* Si(100)-(2×1), with one H on each dimer atom, reaction Si-H* + AlMe3 → Si-AlMe2* + CH4 (ligand exchange on a hydrogen-ended surface), 1.18 nm² cell: transition-state theory on ωB97M-V//r2SCAN+rVV10 with a CCSD(T) cluster correction (remark: not checked against measurements) log10 of the rate constant of crossing the barrier in s⁻¹ (from the adsorbed state, 300 °C) 1.7, log10 of the rate constant of crossing the barrier in s⁻¹ (from the adsorbed state, 400 °C) 3.3
* reaction I2* → 2 I* on N-terminated ε-TaN(10-11): RPBE//rev-vdW-DF2 (remark: no saddle, as the path falls straight to the products; a reactant or product has no intact minimum) energy of the proposed path's top relative to the gas-phase reactant -1.69 eV
* gas-phase reaction In(Me-amd) + H2O → In(OH) + HMe-amd, Me-amd: N,N'-dimethylacetamidinato: CCSD(T)//PBE0-D3(BJ) (remark: not checked against measurements) reaction enthalpy at 298 K 21.1 kJ/mol
* porous organosilicate glass (SiCOH) with two methyl groups to three Si (modelled as Si27C18O45H54), reaction Si-O + HBr → Si-Br + H-O of one molecule with one Si-O bond, at one 1.63 Å bond picked for a low product, with the attacked Si bonded to 3 O and 1 C, and the leaving O to 2 Si at an angle of 151° to the bond: r2SCAN+rVV10 (remark: the glass is a bond-switching model) zero-point correction to the energy of the molecule beside the bond before it reacts (relative to the free gas and the empty glass) 0.05 eV, zero-point correction to the reaction energy (from the free gas and the empty glass) 0.13 eV
* uncoated, contaminant-free fcc Ir(310) with an atomically flat surface, primitive surface unit cell: r2SCAN + Boltzmann transport (remark: this method missed its lab check) diffuseness 1 - p of electron scattering (share of drift momentum lost, 0 if specular) 0.807, added resistivity times thickness per surface of a thick film (averaged over current directions) 6.00 μΩ cm nm, added resistivity times thickness per surface of a thick film (current along [001]) 5.99 μΩ cm nm, added resistivity times thickness per surface of a thick film (current along [1-30]) 6.02 μΩ cm nm, diffuseness 1 - p of electron scattering (share of drift momentum lost, 0 if specular) (before relaxation) 0.783, added resistivity times thickness per surface of a thick film (if it were fully diffuse) 7.44 μΩ cm nm
* reaction TiCpCl3* → TiCpCl2* + Cl* on Si-terminated C54-TiSi2(111): harmonic transition-state theory on RPBE//rev-vdW-DF2 (remark: the reactant is unbound in this method, so this means little) log10 of the forward rate constant in s⁻¹ (200 °C) 0.5, log10 of the forward rate constant in s⁻¹ (300 °C) 2.5, log10 of the forward rate constant in s⁻¹ (400 °C) 3.9
* beta-Si3N4 (space group P63/m), vacancy of N, charge -2, spin 1/2, on the N site with 3 Si at a mean 1.74 Å, about Cs symmetry, nucleus: Si with 3 N at 1.79 to 1.82 Å and 1 Si at 2.47 Å, 2.47 Å from the atom with the most spin, mean of 2 alike: HSE06 (remark: the isotropic part lacks core polarization) isotropic ²⁹Si hyperfine coupling a -82.3 MHz, axial ²⁹Si hyperfine coupling b (A∥ = a + 2b) -15.8 MHz
* gaseous Ru(CH3)Cp(CO)2, 10 Pa in 100 Pa N2: unimolecular rate theory on ωB97M(2)//PBE0-D3(BJ) (remark: the same calculation in ωB97M-V missed its lab check on main-group rates) log10 of an upper bound on the total one-step unimolecular decomposition rate in s⁻¹ (100 °C) -11.0, log10 of an upper bound on the total one-step unimolecular decomposition rate in s⁻¹ (200 °C) -4.8, log10 of an upper bound on the total one-step unimolecular decomposition rate in s⁻¹ (300 °C) -0.7, log10 of an upper bound on the total one-step unimolecular decomposition rate in s⁻¹ (400 °C) 2.2, temperature at which an upper bound on the total one-step unimolecular decomposition rate reaches 0.01 s⁻¹ 265 °C
* reduced-density amorphous SiO2, one N2 molecule, saddle point at a single cell's diffusion bottleneck, whose center is 2.89 Å from the closest atom of the guest-free glass, closest contact d(N–O) = 2.94 Å: r2SCAN+rVV10 (remark: the glass is a bond-switching model; the top is approximate, as no saddle converged) Bader charge of the molecule 0.00 e, bond length in the molecule 1.112 Å, largest displacement of an atom of the glass 0.08 Å, strain energy of the glass 0.01 eV
* a free-standing (10-10) film of 6 cation layers cut from wurtzite (P63mc) ZnO, 2×1 cell, with 2 × (O replaced by 2 F) on each face per 34 Å² cell: r2SCAN+rVV10 (remark: not checked against measurements) surface stress along the cell's 6.46 Å edge (positive if tensile) 1.34 N/m, surface stress perpendicular to the cell's 6.46 Å edge (positive if tensile) 0.45 N/m, magnitude of the shear surface stress along the cell's 6.46 Å edge 0.00 N/m
* Al/Ir-terminated IrAl(110) with adsorbed BBB: rev-vdW-DF2 (remark: this method missed its lab check) formation energy (against BH3(g) and H2(g)) -2.42 eV
* YOsB2 (space group Pnma), DFT-r2SCAN optimised structure, b0 < a0 < c0: LAK + Boltzmann transport with a constant relaxation time (remark: the same calculation in r2SCAN missed its lab check on Hall coefficients for a constant mean free path; a component's sign depends on the scattering that is assumed) ordinary weak-field Hall coefficient at 295 K (negative if electron-like) (field along a) -23.7 ×10⁻¹⁰ m³/C, ordinary weak-field Hall coefficient at 295 K (negative if electron-like) (field along b) -5.23 ×10⁻¹⁰ m³/C, ordinary weak-field Hall coefficient at 295 K (negative if electron-like) (field along c) -6.90 ×10⁻¹⁰ m³/C, ordinary weak-field Hall coefficient at 295 K (negative if electron-like) (averaged over directions) -11.9 ×10⁻¹⁰ m³/C
* pristine Ru(0001), C atom (in CHO2; bonded to 2 O, and to Ru of the surface) of reacted HCOOH (split into CHO2 (on Ru) and H (on Ru)), at a coverage of 0.99/nm²: PBEsol ΔSCF on r2SCAN+rVV10 geometries (remark: not checked against measurements; other products may be lower) core-level C 1s binding-energy shift (relative to C bonded to H and 2 O in gaseous HCOOH, after adding the adsorbate-free surface's work function) -3.67 eV
* He/graphene (single atom, free-standing sheet, C₆-ring vacancy with its 6 edge atoms replaced by N): RPBE-D3(0) on r2SCAN+rVV10 geometries (remark: r2SCAN+rVV10 missed its lab check on the few such cases measured; partly strain, at r2SCAN+rVV10's lattice constant) energy relative to the free gas (at the transition state for passing through) 0.080 eV, barrier to pass through the sheet from its physisorption well 0.112 eV
* zincblende Ge0.5Si0.5 (space group F-43m), B(Si), ordered model, q = -1, n_def = 1×10²⁰ cm⁻³, without phonon-carrier scattering: r2SCAN + T-matrix and Boltzmann transport (remark: this method missed its lab check on dopants that give free carriers; the real, disordered material conducts heat much less well) mean phonon-defect scattering rate (0.5 THz) 0.00098 ns⁻¹, mean phonon-defect scattering rate (1 THz) 0.018 ns⁻¹, mean phonon-defect scattering rate (1.5 THz) 0.12 ns⁻¹, mean phonon-defect scattering rate (2 THz) 0.58 ns⁻¹, mean phonon-defect scattering rate (3 THz) 13 ns⁻¹, mean phonon-defect scattering rate (4 THz) 40 ns⁻¹
* the gas-phase dissociative electron attachment e⁻ + MoI4 → MoI3⁻ + I: r2SCAN-D4//ωB97X-D3(BJ) (remark: not checked against measurements) thermochemical threshold energy at 0 K -0.34 eV
* amorphous indium zinc oxide (In:Zn = 1:2 in atomic ratio) with interstitial hydrogen, average over sites, Fermi energy at the conduction band bottom, with respect to ½H2: HSE06 (remark: a learned potential made the glass; not checked against measurements; some of its traps are shallow in r2SCAN, and may ionise in a larger cell) formation energy (charge -1) 0.89 eV, formation energy (charge -1, counting only the hydride at -1) 1.26 eV
* gaseous CBrI3, name: bromotriiodomethane: B2GP-PLYP-D3(BJ)//ωB97X-D3(BJ) (remark: not checked against measurements) adiabatic ionization energy (the cation is rearranged) 8.95 eV, vertical electron affinity 1.44 eV, adiabatic electron affinity 1.95 eV, anion vertical detachment energy 2.57 eV
* bilayer of α-In2Se3-type Ga2Se3 (fourfold side down) on α-In2Se3-type Ga2Se3 (fourfold side up) in AcBbA BaAcB stacking, sites labeled bottom to top, uppercase for anions and lowercase for cations: r2SCAN+rVV10 (remark: not checked against measurements; rough, as the fitted sliding curve is poor) interlayer shear mode of rigid layers 11.7 cm-1
* clean TiN(100), reaction Ru(EtCp)2 → C14H17Ru* + H* (by C-H scission, on the surface's metal atoms; Ru(EtCp)2 = bis(ethylcyclopentadienyl)ruthenium) at a full inhibitor layer of trimethoxy(phenyl)silane (bound by SiPh(OMe)3 → SiC8H11O2* + CH3O*; 1.1 per nm²), less one molecule per cell,, slab cell with a surface area of 1.78 nm²: optB88-vdW//r2SCAN+rVV10 (remark: not checked against measurements; from a constrained structure, not a true saddle; other bonds change too) transition-state energy (relative to the separated reactants) -0.16 eV, activation barrier (from the adsorbed state) 1.20 eV, shift of the transition-state energy by the inhibitor (inhibited less uninhibited surface, each at its best site) -0.37 eV
* electron-capture-induced dissociation of vapor-phase P(NH2) into NH2 and P⁻: B2GP-PLYP-D3(BJ)//ωB97X-D3(BJ) (remark: not checked against measurements; a ground state's spin is unsure) thermochemical threshold energy at 0 K 2.41 eV
* amorphous In-Zn oxide (In:Zn = 1:1), O atom (bonded to 3 In and 1 Zn; 2.80 Å from the defect) at interstitial H (charge -1; as H on metal; nearest metals In at 1.7 Å, In at 1.9 Å, In at 2.7 Å, In at 2.8 Å and In at 3.4 Å): r2SCAN (remark: such values missed their lab check; a learned potential made the glass; usually not the lowest form at this charge) quadrupole coupling C_Q of ¹⁷O 2.49 MHz, field-gradient asymmetry η 0.56
* an isolated pair of neutral Si and Tl atoms, lowest electronic state found, positive if the Tl end is positive: scalar-relativistic r2SCAN dipole moment (1.2 Å apart) 0.43 D, dipole moment (1.3 Å apart) 0.61 D, dipole moment (1.4 Å apart) 0.78 D, dipole moment (1.5 Å apart) 0.95 D, dipole moment (1.6 Å apart) 1.11 D, dipole moment (1.8 Å apart) 1.40 D
* Mo(111) surface reaction cyclo[C(CC)CCHCHCHCH](ad) → cyclo[CCCHCHCHCH](ad) + C2(ad): harmonic transition-state theory on rev-vdW-DF2 (remark: this method missed its lab check on barriers) log10 of the forward rate constant in s⁻¹ (200 °C) 5.7, log10 of the forward rate constant in s⁻¹ (300 °C) 7.0, log10 of the forward rate constant in s⁻¹ (400 °C) 7.9, log10 of the backward rate constant in s⁻¹ (300 °C, per site at unit coverages) 1.0
* OH-terminated amorphous Al2O3 (7.2 OH nm⁻²), Si atom (bonded to O and 3 C) of intact adsorbed SiMe3(OH), at a coverage of 0.90/nm²: PBEsol ΔSCF on r2SCAN+rVV10 geometries (remark: not checked against measurements; one small patch, and a learned potential made the glass; the surface is metastable, as it has a lower form) core-level Si 2p3/2 binding-energy shift (relative to Si bonded to O and 3 C in gaseous SiMe3(OH)) 0.54 eV
* TiO2(101) (anatase, clean surface), ordered monolayer of the thiol C18H38S (R-SH → RS* + H*, R = octadecyl, H* on a surface anion), coverage 2.58 molecules nm⁻², 1 per surface cell: rev-vdW-DF2 (remark: this kind of calculation missed its lab check; such changes were mostly too negative; protons moved, so the layer isn't quite the equation's product) change in work function on coating (the step in the vacuum level, with no band bending) -1.30 eV
* copper (space group Fm-3m), P on Cu's site at the 1/2⟨110⟩ edge dislocation, Burgers vector b = 1/2⟨110⟩, ξ = ⟨112⟩, glide on (111), linear defect density of 1 per 8.7 Å: PBEsol (remark: the same calculation in r2SCAN missed its lab check) binding energy to the dislocation (positive if they attract) 0.28 eV
* hydroxylated bixbyite Y2O3(111) (3.1 bridging OH per nm²) with adsorbed AlCl3, molecularly adsorbed at 0.52 per nm²: ωB97M-V//r2SCAN+rVV10 (remark: not checked against measurements; counts from the monomer, though the vapour can be largely dimers) adsorption energy (negative if bound) -4.16 eV
* an O vacancy in amorphous InGaZnO4 (cooled at 3 K/ps), 168-atom sample no. 2, Fermi level at the conduction band minimum, against ½O2: DD-PBE0 (remark: a learned potential made the glass; not checked against measurements) formation energy at the most stable site (charge +2) 3.10 eV, formation energy at the most stable site (charge 0) 2.86 eV
* the aqueous cleavage of the Si-N bond of Si(NH2)2F-N(SiH3)2 (a cluster model of silicon nitride) by OH⁻, 3 further explicit waters, etchant at 1 mol/L, associative path: B3LYP-D4/C-PCM (remark: this method missed its lab check; probably overstates the barrier, as another protonated group would leave first; ωB97M-V's Si-N barriers are far below those from measured etch rates) Gibbs energy rise at 25 °C (between the two points that set ωB97M-V's barrier) 57.0 kJ/mol
* gaseous ReMe4⁻, singlet, anion of: tetramethylrhenium: r2SCAN-D4//ωB97X-D3(BJ) electronic energy of the triplet relative to the singlet 0.34 eV
* amorphous oxide with a metal composition of In:Ga:Zn = 2:1:2, Zn atom (bonded to 4 O; 3.02 Å from the defect) at an O vacancy holding two H (charge 0; as two H on metals; the missing O was bonded to 2 In and 2 Zn; nearest metals In at 2.2 Å, In at 2.2 Å, Zn at 2.6 Å, Zn at 3.1 Å and In at 3.7 Å): r2SCAN (remark: such values missed their lab check; a learned potential made the glass) quadrupole coupling C_Q of ⁶⁷Zn -22.3 MHz, field-gradient asymmetry η 0.17